DFT results

crystalline germanium (Fd-3m) with 3.4×10²⁰ cm⁻³ of zinc impurities occupying 0.781% of the lattice sites, non-SOC calculation, ordered array of neutral impurities, host at its undoped r2SCAN lattice constants, conduction band edge defined at L by r2SCAN (remark: not checked against measurements) => spectral weight kept by the unfolded band (at the Fermi surface) 67 %, share of the band on Zn (at the Fermi surface) 4.7 %, share of the band on the replaced atom before doping (at the Fermi surface) 0.8 %
As-doped ZnO (P63mc, 6.25% of Zn sites substituted, 2.6×10²¹ cm⁻³), periodic neutral doping, host r2SCAN lattice, single mirror plane at the site, without spin-orbit coupling by HSE06 on r2SCAN geometries (remark: not checked against measurements) => spectral weight kept by the unfolded band (at the Fermi surface) 63 %, share of the band on As (at the Fermi surface) 7.0 %, share of the band on the replaced atom before doping (at the Fermi surface) 2.7 %
SiGe:Zn (F-43m, N_Zn = 7.3×10²⁰ cm⁻³, 3.12% of Si sites), ordered alloy supercell, periodic charge-neutral doping, pristine r2SCAN lattice constants, SOC not included by HSE06 on r2SCAN geometries (remark: not checked against measurements; the band is ill-defined at some k-points) => spectral weight kept by the unfolded band (at the Fermi surface) 64 %, share of the band on Zn (at the Fermi surface) 8.3 %, share of the band on the replaced atom before doping (at the Fermi surface) 1.3 %
wurtzite CdS (P63mc) with Ga on 6.25% of the Cd sites (1.2×10²¹ cm⁻³), periodic array of neutral dopants, at the undoped r2SCAN+rVV10 lattice, no spin-orbit coupling by TASK on r2SCAN geometries (remark: not checked against measurements) => spectral weight kept by the unfolded band (at the Fermi surface) 52 %, share of the band on Ga (at the Fermi surface) 28 %, share of the band on the replaced atom before doping (at the Fermi surface) 3.3 %